RPBE ΔSCF on r2SCAN+rVV10 geometries predicts that a surface Al atom (bonded to 9 Al, and to Ti of the adsorbate; 0.1 Å below the adsorbate-free surface's top heavy atom; one of 2 alike) beside the adsorbed product of the step TiCl4 → TiCl3* + Cl* on clean Al(111) surface (coverage 0.91 per nm²) (remark: its lab check passed, but had no case like this; the product may have lower forms) has an Al 2p3/2 core-level binding energy (CLBE, Fermi-level reference, aligned to one measured peak) of 72.41 eV and an Al 2p3/2 relative binding energy (substrate line set to zero) of -0.23 eV.